Simulation summary

1. wet-chemical oxidation of the Si-C bond of the low-k organosilicate model cluster Si(OSiH3)2(OH)-CH3 by H2O2 with F⁻ in water, multi-step oxidation pathway, 3 extra explicit waters, 1 mol L⁻¹ pre-associated etchant: PBE0-D3(BJ)/SMD//B3LYP-D4 (remark: this method missed its lab check; in ωB97M-V/SMD it lies below a neighboring minimum, so is no barrier from that side) relative Gibbs energy of TS1 (Si-O bond forming and H transfer, 25 °C, separated reactants taken as zero) 75.1 kJ mol⁻¹
2. aqueous In-N scission with the HF/H3O⁺ pair as the etchant (In(OH)2(H2O)-NHIn(OH)2(H2O) cluster for InN), 3 additional explicit water molecules, 1 M preassociated etchant, incoming ligand binds to the metal first: PBE0-D3(BJ)/SMD//B3LYP-D4 (remark: this method missed its lab check; includes the metal's uptake of water; the metal may hold too few waters; forms with a further bridge, which can be much lower, were left out) G(TS1) − G(separated reactants) for In–F formation at 25 °C -65.9 kJ mol⁻¹, ΔG of the product complex vs. separated reactants (25 °C) -126.4 kJ mol⁻¹
3. Ga–N bond oxidation in GaCl2(H2O)-NH2 (GaN cluster model) by aqueous Br2, microsolvated by 3 additional H2O, c(etchant) = 1 mol/L, oxidation in multiple steps: LC-ωPBE-D3(BJ)/SMD//B3LYP-D4 (remark: this method missed its lab check; no saddle was found, so a constrained structure stands in for it; includes the metal's uptake of water; the metal may hold too few waters) G(TS1) − G(separated reactants) for N–Br formation at 25 °C 88.6 kJ mol⁻¹
4. reaction in which peracetic acid oxidizes the Si–Sn bond of the SiGeSn model cluster SiH3–SnH3 in water, microsolvated by 3 additional H2O, c(etchant) = 1 mol/L, oxidation in multiple steps: LC-ωPBE-D3(BJ)/SMD//B3LYP-D4 (remark: this method missed its lab check; no saddle was found, so a constrained structure stands in for it) G(TS1) − G(separated reactants) for Si–O formation at 25 °C 103.0 kJ mol⁻¹
5. the aqueous cleavage of the Si-N bond of SiF3-NHCH3 (a cluster model of SiCN) by water, 3 further explicit waters, in pure water, associative path: PBE0-D3(BJ)/SMD//B3LYP-D4 (remark: this method missed its lab check; in ωB97M-V/SMD it lies below a neighboring minimum, so is no barrier from that side) G(TS1) − G(separated reactants) for Si–O formation at 25 °C 26.0 kJ mol⁻¹, free energy of the third transition state (2 hydrogen transfers) relative to the isolated reactants at 25 °C 8.5 kJ mol⁻¹
6. attack of aqueous HF on Si(SiH3)3–H (molecular model of Si) with Si–H bond rupture, 4 additional explicit H₂O, etchant at 1 mol L⁻¹, associative reaction path: ωB97M-V/C-PCM//B3LYP-D4 (remark: this method missed its lab check; the vibrations don't confirm a saddle) Gibbs energy change at 25 °C on going from the separated reactants to transition state 1 (Si-F formation accompanied by 2 H transfers) 102.4 kJ mol⁻¹
7. aqueous-phase oxidation of the Si-Si bond of SiF3-Si(SiH3)(GeH3)2 (SiGe cluster model) by HO2⁻, microsolvated by 3 additional H2O, c(etchant) = 1 mol/L, oxidation in multiple steps: ωB97M-V/SMD//B3LYP-D4 (remark: this method missed its lab check; no saddle was found, so a constrained structure stands in for it) G(TS1) − G(separated reactants) for Si–O formation at 25 °C 24.2 kJ mol⁻¹
8. Ge–O bond cleavage in Ge(OGeH3)2(OH)-OGeH3 (a cluster model of GeO2) by H2O2 in aqueous solution with the reagent's O–O bond left intact, 3 additional explicit H₂O, etchant at 1 mol L⁻¹, associative reaction path: LC-ωPBE-D3(BJ)/SMD//B3LYP-D4 (remark: this method missed its lab check; in ωB97M-V/SMD it lies below a neighboring minimum, so is no barrier from that side) Gibbs energy change at 25 °C on going from the separated reactants to transition state 1 (Ge-O formation accompanied by 2 H transfers) 68.7 kJ mol⁻¹, TS2 free energy referenced to the free reactants (H-transfer step, T = 25 °C) 67.2 kJ mol⁻¹
9. the aqueous cleavage of the Ge-O bond of Ge(OH)-OGeOH (a cluster model of GeO) by H2O2 (keeping its O-O bond), 3 further explicit waters, etchant at 1 mol/L, associative path: LC-ωPBE-D3(BJ)/SMD//B3LYP-D4 (remark: this method missed its lab check; no saddle was found, so a constrained structure stands in for it) G(TS1) − G(separated reactants) for Ge–O formation at 25 °C 30.5 kJ mol⁻¹, Gibbs energy of the third transition state relative to the separated reactants (Ge-O forms and Ge-O breaks, 25 °C) 31.2 kJ/mol
10. Si–Ge bond cleavage in SiH2(GeH3)-GeH3 (a cluster model of SiGe) by F⁻ in aqueous solution, no added explicit water, 1 mol L⁻¹ etchant, associative reaction path: r2SCAN-D4/SMD//B3LYP-D4 (remark: this method missed its lab check; no saddle was found, so a constrained structure stands in for it; with so few waters the separated reactants lie too high, so the etchant seems too reactive) G(TS1) − G(separated reactants) for Si–F formation at 25 °C 17.8 kJ mol⁻¹, free energy of the second transition state (Si–Ge bond breaking) relative to the isolated reactants at 25 °C -9.4 kJ mol⁻¹
11. H2O2-mediated oxidation of the SiGe model compound Ge(SiH3)(OH)2–H at the Ge–H bond in water, microsolvated by 3 additional H2O, c(etchant) = 1 mol/L, oxidation in multiple steps: ωB97M-V/C-PCM//B3LYP-D4 (remark: this method missed its lab check; in ωB97M-V/SMD it lies below a neighboring minimum, so is no barrier from that side) Gibbs energy change at 25 °C on going from the separated reactants to transition state 1 (Ge-O formation accompanied by 2 H transfers) 84.2 kJ mol⁻¹
12. aqueous cleavage of the Si-O bond of Si(CH3)(OH)2-OSiH3 (a cluster model of a low-k organosilicate) by H2O2 (keeping its O-O bond), 3 additional explicit H₂O, etchant at 1 mol L⁻¹, associative reaction path: r2SCAN-D4/SMD//B3LYP-D4 (remark: this method missed its lab check; in ωB97M-V/SMD it lies below a neighboring minimum, so is no barrier from that side) Gibbs energy change at 25 °C on going from the separated reactants to transition state 1 (Si-O formation accompanied by 2 H transfers) 76.5 kJ mol⁻¹, TS2 free energy referenced to the free reactants (H-transfer step, T = 25 °C) 83.2 kJ mol⁻¹
13. oxidation of the Si–Si bond in the silicon cluster model SiF3-SiH2SiH3 by HO2⁻ in aqueous solution, microsolvated by 3 additional H2O, c(etchant) = 1 mol/L, oxidation in multiple steps: DLPNO-CCSD(T)/CBS//B3LYP-D4 plus ωB97M-V/SMD solvation (remark: this method missed its lab check; no saddle was found, so a constrained structure stands in for it) relative Gibbs energy of TS1 (Si-O bond forming and H transfer, 25 °C, separated reactants taken as zero) 24.3 kJ mol⁻¹
14. NH2O⁻-induced rupture of the Si–Si bond in the model silicon cluster SiH3-SiH3 in water, 3 additional explicit H₂O, etchant at 1 mol L⁻¹, associative reaction path: ωB97M-V/C-PCM//B3LYP-D4 (remark: this method missed its lab check; no saddle was found, so a constrained structure stands in for it) G(TS1) − G(separated reactants) for Si–O formation at 25 °C 21.2 kJ mol⁻¹
15. aqueous oxidation of the Si-H bond of SiH-H on an edge of a ten-atom cage cut from silicon and capped with H, as on a (100) face (a cluster model of silicon) by ClO⁻, microsolvated by 3 additional H2O, c(etchant) = 1 mol/L, oxidation in multiple steps: r2SCAN-D4/SMD//B3LYP-D4 (remark: this method missed its lab check; in ωB97M-V/SMD it lies below a neighboring minimum, so is no barrier from that side) G(TS1) − G(separated reactants) for Si–O formation at 25 °C 44.3 kJ mol⁻¹
16. the aqueous cleavage of the Si-N bond of SiF3-N(CH3)SiH3 (a cluster model of SiCN) by F⁻, 3 further explicit waters, etchant at 1 mol/L, associative path: r2SCAN-D4/SMD//B3LYP-D4 (remark: this method missed its lab check; no saddle was found, so a constrained structure stands in for it; in ωB97M-V/SMD it lies below a neighboring minimum, so is no barrier from that side) G(TS1) − G(separated reactants) for Si–F formation at 25 °C 28.9 kJ mol⁻¹